Calculated properties

Within PET-OMat-S (machine-learned potential), Pt substituting for Rh in KRhTe2 (R-3m) (1 in 7) is found to have a substitutional energy of 0.14 eV.
The (010) surface of SnSi3CGe3 (Amm2) (12.3 Å film) was studied in DFT-PBEsol, where its density of states N(E) averaged over approximately EF ± 0.2 eV equals 0.295 states/eV per atom.
Within DFT-r2SCAN, ZnLaAs₂ (P4/nmm, no. 129) is found to have a unit-cell edge length a of 4.162 Å, a c lattice constant of 10.30 Å, a mass per unit volume of 6.593 g/cc, an average nearest-neighbor distance ⟨dNN⟩ of 2.786 Å and a shortest interatomic distance of 2.576 Å.
A neutral Zr-on-Hf antisite in HfZr3CN3 (P4mm) (32-atom cell, from the pure elements) was studied in MS1 (remark: doubtful: it includes the strain energy of another functional's geometry), where its formation energy E_f equals -0.09 eV.
Within DFT-r2SCAN, the neutral point defect Vac_In (site 1 of 3) in Al₃GaIn₃P₇ (Cm, no. 8) (42 atoms per supercell) is found to have a max. atomic spin moment ms of 0.455 Bohr magnetons.
The neutral point defect Vac_Yb in Bi₃Yb₄ (I4̄3d, no. 220) (supercell of 28 atoms, under ytterbium-rich conditions) was studied in DFT-HSE06 (remark: doubtful: it includes the strain energy of another functional's geometry), where its formation energy E_f equals 3.08 eV.
Au substituting for Hg (site 1 of 4) in CdHg4Zn3Te8 (Cm) (1 in 12) was studied in DFT-r2SCAN, where its unit-cell edge length a equals 7.790 Å, its b lattice parameter equals 4.501 Å, its c lattice constant equals 29.79 Å, its avg. dopant–NN distance (4 neighbors) equals 2.711 Å and its change in cell volume per atom equals -0.832 %.
Within DFT-PBEsol, the (0001) surface of Pu2TaRh9 (P-3m1) (6.8 Å film) is found to have a γ_surf of 2.07 J/m2.
Within DFT-r2SCAN, the point defect Nb_Mo (site 3 of 3) in Mo₆W (I4/mmm, no. 139) (x_Nb = 3.33%) is found to have a unit-cell edge length a of 3.158 Å, a c lattice constant of 22.08 Å, an avg. dopant–NN distance (8 neighbors) of 2.753 Å and a change in cell volume per atom of 0.383 %.
The (1 0 0) facet of Fe₇Mn (Cmmm, no. 65) (5.6 Å thick) was studied in DFT-PBEsol, where its density of states N(E) averaged over approximately EF ± 0.2 eV equals 1.405 states/eV per atom, its DOS spin polarization near EF equals -40.84 % and its max. atomic spin moment ms equals 3.786 Bohr magnetons.
Within r2SCAN+D3(BJ), a sheet of MoReS3Se (P2/m) (1 layer) is found to have a density of states N(E) averaged over approximately EF ± 0.2 eV of 0.502 states/eV per atom.
Within vdW-DF-cx, In3AlP2As2 (Amm2) is found to have a computed widest band gap in the vicinity of the Fermi level of 0.472 eV and a computed energy gap between occupied and unoccupied states of 0.472 eV.
Co3NiSe7S (Cm) was studied in DFT-HSE06 (remark: doubtful: it includes the strain energy of another functional's geometry), where its enthalpy of formation equals -0.28 eV/atom.
Li₂RbCsSiO₄ (P1̄, no. 2) was studied in SevenNet-0+D3(BJ) (machine-learned potential), where its vt (polycrystal) equals 2.469 km/s and its elastic Debye temperature θD equals 332.9 K.
HfPt2Si2 (I4/mmm) was studied in DFT-r2SCAN, where its cell volume per atom equals 15.9 Å³ per atom.
Ni₂PtMnN (P4/mmm, no. 123) was studied in BEEF-vdW, where its density of states N(E) averaged over approximately EF ± 0.4 eV equals 0.999 states/eV per atom, its DOS spin polarization near EF equals -3.52 % and its max. atomic spin moment ms equals 3.189 Bohr magnetons.
The neutral point defect Ir_Ti in NiIr₉Ti₂ (P4/mmm, no. 123) (48-atom simulation cell, with respect to the elemental phases) was studied in MACE-MPA-0 (machine-learned potential), where its formation energy E_f equals 2.98 eV.
The (100) surface of TaMoO4 (Cmmm) (13.9 Å film) was studied in DFT-r2SCAN, where its average nearest-neighbor distance ⟨dNN⟩ equals 1.968 Å, its distance between the top and bottom atomic planes of the slab equals 13.38 Å and its shortest interatomic distance equals 1.869 Å.
The neutral point defect Fe_Al in AlZnFe₂ (I4/mmm, no. 139) (36 atoms per supercell) was studied in DFT-r2SCAN, where its average outward displacement of the defect's nearest neighbors equals -0.026 Å and its maximum atomic displacement in the host lattice equals 0.028 Å.
Within DFT-r2SCAN, the point defect Fe_Pt (next to 3 Hf, 1 In and 8 Pt) in InPt₄Hf (P2₁/m, no. 11) (substituted fraction x = 1/16) is found to have a substitutional energy of 0.97 eV.
Within DFT-PBEsol, the (1 0 1) facet of ZrMgN₂ (I4₁/amd, no. 141) (16.0 Å thick) is found to have a γ_surf of 1.63 J/m2.
AgMgCa₄ (P4/mmm, no. 123) was studied in DFT-PBEsol, where its bulk elastic modulus equals 26 GPa.
The (1 0 0) facet of BiNi₂LaAs (P4/nmm, no. 129) (6.6 Å thick) was studied in DFT-PBEsol (remark: doubtful: the cells may differ in a second way, such as a distortion that only some of them made, so their differences needn't come from the stated change), where its work function φ equals 3.89 eV.
Within DFT-PBEsol, Ta substituting for Zr (4-fold site) in Zr4GaC2 (Cmcm) (1 in 24) is found to have a substitutional energy of 0.86 eV.